an isolated pair of neutral Mo and Tl atoms, lowest electronic state found, head-on collision, by centre-of-mass energy; scalar-relativistic MP2 (remark: not checked against measurements; lacks spin-orbit coupling, which matters here); distance of closest approach at 1 eV 2.266 Å; distance of closest approach at 3 eV 2.087 Å; distance of closest approach at 10 eV 1.830 Å; distance of closest approach at 30 eV 1.557 Å; distance of closest approach at 100 eV 1.248 Å
isolated system of one neutral arsenic atom and one neutral indium atom, lowest electronic state found, head-on collision, by centre-of-mass energy; scalar-relativistic r²SCAN (remark: not checked against measurements); distance of closest approach at 1000 eV 0.650 Å; distance of closest approach at 3000 eV 0.4643 Å
isolated system of one neutral scandium atom and one neutral iridium atom, lowest electronic state found, head-on collision, by centre-of-mass energy; scalar-relativistic LDA (remark: not checked against measurements; lacks spin-orbit coupling, which matters here); distance of closest approach at 1 eV 1.504 Å; distance of closest approach at 3 eV 1.472 Å; distance of closest approach at 10 eV 1.390 Å; distance of closest approach at 30 eV 1.254 Å; distance of closest approach at 100 eV 1.048 Å
an isolated pair of neutral S and Y atoms, lowest electronic state found, head-on collision, by centre-of-mass energy; scalar-relativistic PBE0 (remark: not checked against measurements); distance of closest approach at 1000 eV 0.531 Å; distance of closest approach at 3000 eV 0.3569 Å